Computed values

compound	functional	remark	result
amorphous Hf0.75Y0.2Si0.05O1.051N0.566	r2SCAN with HSE06's shift	a learned potential made the glass	calculated Tauc gap 3.486 eV; refractive index at 633 nm 2.303
amorphous 75.8HfO2-24.2La2O3 (mol%)	r2SCAN with HSE06's shift	a learned potential made the glass	calculated Tauc gap 5.469 eV; refractive index at 633 nm 2.073
amorphous La31Zr31Y20Ta18 oxide	r2SCAN with HSE06's shift	a learned potential made the glass	calculated Tauc gap 5.180 eV; refractive index at 633 nm 2.080
amorphous Al69Y31 oxide	r2SCAN with HSE06's shift	a learned potential made the glass	calculated Tauc gap 5.734 eV; refractive index at 633 nm 1.781
amorphous As21Ge18Se61	r2SCAN with HSE06's shift	a learned potential made the glass; this method failed a lab check: Tauc gap, between like materials	calculated Tauc gap 1.683 eV
amorphous 79.8HfO2-12.4Al2O3-7.9TiO2 (mol%)	r2SCAN with HSE06's shift	a learned potential made the glass	calculated Tauc gap 4.571 eV; refractive index at 633 nm 2.035
amorphous 95HfO2·5ZrO2	r2SCAN with HSE06's shift	a learned potential made the glass	calculated Tauc gap 5.415 eV; refractive index at 633 nm 2.104
amorphous 33.5HfO2-32.4SrO-11.7Al2O3-22.3TiO2 (mol%)	r2SCAN with HSE06's shift	a learned potential made the glass	calculated Tauc gap 4.698 eV; refractive index at 633 nm 1.917
amorphous 42.9Ta2O5-48.6ZrO2-8.6TeO2 (mol%)	r2SCAN with HSE06's shift	a learned potential made the glass	calculated Tauc gap 4.602 eV; refractive index at 633 nm 2.143
amorphous 55SiO2·45GeO2	r2SCAN with HSE06's shift	a learned potential made the glass	calculated Tauc gap 5.909 eV; refractive index at 633 nm 1.528
amorphous Ge30Se36Te34	r2SCAN with HSE06's shift	a learned potential made the glass; this method failed a lab check: Tauc gap, between like materials	calculated Tauc gap 0.989 eV
amorphous La0.66Si0.25Sr0.09O1.13N0.3	r2SCAN with HSE06's shift	a learned potential made the glass	calculated Tauc gap 3.674 eV; refractive index at 633 nm 2.056
amorphous 52.5Al2O3-16.9B2O3-18.6SiO2-11.9CaO (mol%)	r2SCAN with HSE06's shift	a learned potential made the glass	calculated Tauc gap 6.256 eV; refractive index at 633 nm 1.625
amorphous 87ZrO2-13Nb2O5 (mol%)	r2SCAN with HSE06's shift	a learned potential made the glass	calculated Tauc gap 4.553 eV; refractive index at 633 nm 2.204
amorphous 52.8Al2O3-42.5HfO2-4.7La2O3 (mol%)	r2SCAN with HSE06's shift	a learned potential made the glass	calculated Tauc gap 6.017 eV; refractive index at 633 nm 1.832
amorphous 88TiO2·12HfO2	r2SCAN with HSE06's shift	a learned potential made the glass	calculated Tauc gap 4.056 eV; refractive index at 633 nm 2.395
amorphous Hf0.64Al0.36O1.511N0.206	r2SCAN with HSE06's shift	a learned potential made the glass	calculated Tauc gap 4.585 eV; refractive index at 633 nm 2.042
amorphous 87.7HfO2-7Sc2O3-5.3MgO (mol%)	r2SCAN with HSE06's shift	a learned potential made the glass	calculated Tauc gap 5.551 eV; refractive index at 633 nm 2.078
amorphous Si57B25P18 oxide	r2SCAN with HSE06's shift	a learned potential made the glass	calculated Tauc gap 7.895 eV; refractive index at 633 nm 1.470
amorphous 50.4Ta2O5-27.1HfO2-22.6SiO2 (mol%)	r2SCAN with HSE06's shift	a learned potential made the glass	calculated Tauc gap 4.850 eV; refractive index at 633 nm 2.001
amorphous 75.8SnO2·24.2In2O3	r2SCAN with HSE06's shift	a learned potential made the glass	calculated Tauc gap 2.074 eV; refractive index at 633 nm 2.118
amorphous Hf64Sr36 oxide	r2SCAN with HSE06's shift	a learned potential made the glass	calculated Tauc gap 5.466 eV; refractive index at 633 nm 1.938
amorphous Sb14In7Ge5Se74	r2SCAN with HSE06's shift	a learned potential made the glass; this method failed a lab check: Tauc gap, between like materials	calculated Tauc gap 1.399 eV
amorphous 43.9Nb2O5-56.1ZrO2 (mol%)	r2SCAN with HSE06's shift	a learned potential made the glass	calculated Tauc gap 4.242 eV; refractive index at 633 nm 2.209
amorphous 66.7GeO2-33.3Ta2O5 (mol%)	r2SCAN with HSE06's shift	a learned potential made the glass	calculated Tauc gap 4.991 eV; refractive index at 633 nm 1.897
amorphous Sb33Sn15Se52	r2SCAN with HSE06's shift	a learned potential made the glass; this method failed a lab check: Tauc gap, between like materials	calculated Tauc gap 0.907 eV
amorphous 85.7TiO2-14.3La2O3 (mol%)	r2SCAN with HSE06's shift	a learned potential made the glass	calculated Tauc gap 4.210 eV; refractive index at 633 nm 2.271
amorphous Si0.6Ba0.29Zr0.11O1.265N0.297	r2SCAN with HSE06's shift	a learned potential made the glass	calculated Tauc gap 4.667 eV; refractive index at 633 nm 1.764
amorphous 94.7SiO2-5.3B2O3 (mol%)	r2SCAN with HSE06's shift	a learned potential made the glass	calculated Tauc gap 8.303 eV; refractive index at 633 nm 1.453
amorphous Si36B26Al24Ca14 oxynitride with 30% N	r2SCAN with HSE06's shift	a learned potential made the glass	calculated Tauc gap 5.211 eV; refractive index at 633 nm 1.716
amorphous Ge40Se39S21	r2SCAN with HSE06's shift	a learned potential made the glass; this method failed a lab check: Tauc gap, between like materials	calculated Tauc gap 1.363 eV
amorphous Sb23As17P9Se51	r2SCAN with HSE06's shift	a learned potential made the glass; this method failed a lab check: Tauc gap, between like materials	calculated Tauc gap 1.223 eV